LAK run on La1 Mg1 Rh4 [F-43m], neutral Mg_La, 24-atom cell finished: density of states N(E) averaged over approximately EF ± 0.4 eV = 0.781 states/eV per atom
vdW-DF2 run on WMn2 [Fd-3m], neutral W vacancy, 24-atom cell finished: density of states N(E) averaged over approximately EF ± 0.4 eV = 1.307 states/eV per atom